Calculated properties

| Crystal | Symmetry | Case | Method | Remark | Result |
|---|---|---|---|---|---|
| tetragonal (P42/nmc) ZrO2 with La on 6.25% of the cation sites and compensating vacancies on 1.56% of the O sites, with the dopants filling adjacent cation planes in turn, normal to the polar phase's b axis | - | stress-free, Zr30La2O63 cell | r2SCAN | not checked against measurements | shortest edge of the pseudocubic cell 5.136 Å; middle edge of the pseudocubic cell 5.142 Å; longest edge of the pseudocubic cell 5.229 Å |
| Mo(110)-(2×1)-O (θ = 1/2, 3-fold hollow sites) | - | O atom (bonded to C, and to 2 Mo of the surface) of intact adsorbed tricarbonyl(1,3-cyclohexadiene)ruthenium, coverage 0.89 per nm² | r2SCAN ΔSCF on r2SCAN+rVV10 geometries | not checked against measurements; at best metastable, as a reacted form is lower | core-level O 1s binding-energy shift (relative to O bonded to C in gaseous Ru(chd)(CO)3, after adding the adsorbate-free surface's work function) -2.67 eV; initial-state part of the O 1s shift (relative to O bonded to C in gaseous Ru(chd)(CO)3, after adding the adsorbate-free surface's work function) 0.36 eV; final-state (screening) part of the O 1s shift (relative to O bonded to C in gaseous Ru(chd)(CO)3, after adding the adsorbate-free surface's work function) -3.03 eV |
| dissociation of adsorbed AlF₂ into adsorbed AlF and F on the Al/Ir-terminated IrAl(110) surface | - | - | r2SCAN+rVV10//rev-vdW-DF2 | the same calculation in rev-vdW-DF2 missed its lab check | activation barrier from the adsorbed reactant 1.14 eV |
| aqueous Ti-O scission with F⁻ as the etching species (TiF₃-OTi(OH)₃ cluster for TiO₂) | - | 3 further explicit waters, etchant at 1 mol/L, a path on which the metal first binds the new group | LC-ωPBE-D3(BJ)/SMD//B3LYP-D4 | this method missed its lab check; the change with temperature is unreliable; the metal has fewer neighbors than in many solids, so may react far more easily than its film; the metal may hold too few waters; ωB97M-V's barriers on metals are below measured ones; forms with a further bridge, which can be much lower, were left out | log10 of the Eyring rate per bond in s⁻¹ (80 °C, 1 mol/L of etchant) 6.1 |
| cubic CoSi₂ (cobalt disilicide) | Fm3̄m, #225 | freestanding 1.74-nm-thick (111)-oriented thin film, 17 atomic layers, both faces Si-terminated and cut 1.53 Å above the next Si layer, 300 K, current along [1-21] | r2SCAN | not checked against measurements | ballistic conductance per width 16.0 G₀/nm; ballistic conductance per cross-sectional area 0.715 ×10¹⁵ S/m²; ratio to the bulk's ballistic conductance per area 0.881; ratio to the bulk's conductivity (at the same constant relaxation time) 0.760 |
| amorphous In-Ga mixed oxide with a molar In-to-Ga ratio of 1:1 | - | O atom (bonded to 1 In and 2 Ga; 2.78 Å from the defect) at an O vacancy holding one H (charge +1; as H on metal; the missing O was bonded to 1 In and 3 Ga; nearest metals Ga at 1.8 Å, In at 2.0 Å, Ga at 2.5 Å, Ga at 2.7 Å and Ga at 3.0 Å) | r2SCAN | such values missed their lab check; a learned potential made the glass; the sign means little, as η is near 1 | quadrupole coupling C_Q of ¹⁷O 5.21 MHz; field-gradient asymmetry η 1 |
| amorphous HfO2 with 6.7 OH per nm² | - | reaction [C6H6N]* + Ru(EtCp)2 → EtCp* + [C6H6N]Ru(EtCp) (Ru(EtCp)2 = bis(ethylcyclopentadienyl)ruthenium) at a full inhibitor layer of aniline (bound by aniline + OH* → C6H6N* + H2O; 4.2 per nm²), 1.19 nm² cell | r2SCAN+rVV10 | not checked against measurements; from a constrained structure, not a true saddle; one patch of a glass that a learned potential made | transition-state energy (relative to the separated reactants) 5.01 eV; activation barrier (from the adsorbed state) 5.79 eV |
| aqueous cleavage of the Ge-Si bond of Ge(OSiH3)3-SiH3 (a cluster model of SiGe under its native oxide) by F⁻ | - | 3 further explicit waters, etchant at 1 mol/L, associative path | ωB97M-V/SMD//B3LYP-D4 | this method missed its lab check; the change with temperature is unreliable; B3LYP-D4 and ωB97M-V disagree, so the saddle may be misplaced; ωB97M-V's barriers for Ge and SiGe are far above those from measured etch rates | Gibbs energy barrier at 80 °C (largest rise from the reactants or any minimum reached first) 172.1 kJ/mol; log10 of the Eyring rate per bond in s⁻¹ (80 °C, 1 mol/L of etchant) -12.6 |
| pristine Cu(111) | - | reaction [C2H3O2]* + MoO2Cl2 → Cl* + [C2H3O2]MoO2Cl* at a full inhibitor layer of acetic acid (bound by AcOH → C2H3O2* + ½ H2; 6.7 per nm²), 1.48 nm² cell, gas at 10 Pa | transition-state theory on r2SCAN+rVV10 | not checked against measurements; from a constrained structure, not a true saddle; the top may be a constrained point on the way into the layer; with estimated vibrations | log10 of the prefactor of the reaction from the adsorbed state in s⁻¹ (400 °C) 13.3; log10 of the rate constant of the reaction from the adsorbed state in s⁻¹ (400 °C) 9.7 |
| CH₃-terminated amorphous SiO₂ (4.1 Si-CH₃ nm⁻²) | - | Hf atom (bonded to 4 F, and to 2 O of the surface) of intact adsorbed HfF4, coverage 0.69 per nm² | PBEsol ΔSCF on r2SCAN+rVV10 geometries | its lab check passed, but had no case like this; one small patch, and a learned potential made the glass; its calibration, in a metal, may not carry over; less sure for a transition metal in a compound | core-level Hf 4f7/2 binding energy (from the vacuum level of the adsorbate-free surface, calibrated to one measured line) 21.94 eV |
| Al vacancy on Al-terminated L12 Al3Sc(110) | - | ideal cut, lowest-energy termination | RPBE + transition-state theory with r2SCAN vibrations | the same calculation in r2SCAN missed its lab check on pure metals' adatoms | log10 of the defect's own diffusion coefficient in cm²/s at 300 °C (along [001]) -8.0; log10 of the surface mass-transport diffusivity δD in cm³/s at 100 °C (along [001], stoichiometric crystal) -23.5; log10 of the surface mass-transport diffusivity δD in cm³/s at 300 °C (along [001], stoichiometric crystal) -18.6; log10 of the surface mass-transport diffusivity δD in cm³/s at 400 °C (along [001], stoichiometric crystal) -17.2 |
| gas-phase dissociation HfI(NMe2)2 → HfI(NMe2) + NMe2 | - | - | r2SCAN-D4//ωB97X-D3(BJ) | not checked against measurements | bond dissociation energy at 0 K 4.02 eV |